DFT results

crystal, theory, remark, log10 of the rate constant for desorption in s⁻¹ at 200 °C, log10 of the rate constant for desorption in s⁻¹ at 300 °C, log10 of the rate constant for desorption in s⁻¹ at 400 °C
BH₂Cl adsorbed on the Mo(110) surface, detailed balance with unit sticking on r2SCAN+rVV10//rev-vdW-DF2, the same calculation in rev-vdW-DF2 missed its lab check on binding energies, -13.9, -8.5, -4.7